crystal & system & functional & remark & result \\
\hline
O interstitial in amorphous InGaZnO4 & at a site where it rests at charge 0 as a peroxide ion, with O bonded to Ga at 2.04 Å, Zn at 2.16 Å, In at 2.27 Å, and O bonded to Ga at 2.06 Å, Ga at 2.15 Å, In at 2.42 Å & DD-PBE0 & a learned potential made the glass; not checked against measurements, and a related check on crystals missed; a single hole may be bound too weakly; one site in one model; includes a lasting rearrangement of the glass; a lower form of another sort isn't counted & transition level below conduction band (-1/-2) 1.86 eV; transition level above valence band (-1/-2) 1.67 eV \\
F_O in amorphous In-Ga-Zn-O (In:Ga:Zn = 3:1:1) & site: O, original bonds: O–In 2.06 Å, O–In 2.06 Å, O–In 2.17 Å & HSE06 (relaxed in HSE06) & a learned potential made the glass; not checked against measurements; one site in one model; one of its charges may have a lower form; it settled at another place or with other bonds; includes a lasting rearrangement of the glass & transition level below conduction band (+1/-1) -0.56 eV \\
interstitial O in amorphous In-Zn oxide (In:Zn = 5:1) & at a site where it rests at charge 0 as a peroxide ion, with O bonded to In at 2.19 Å, In at 2.20 Å, In at 2.64 Å, and O bonded to In at 2.13 Å, In at 2.29 Å & HSE & a learned potential made the glass; not checked against measurements, and a related check on crystals missed; the RPA puts such levels lower in energy; one site in one model; includes a lasting rearrangement of the glass & transition level below conduction band (0/-2) 0.53 eV \\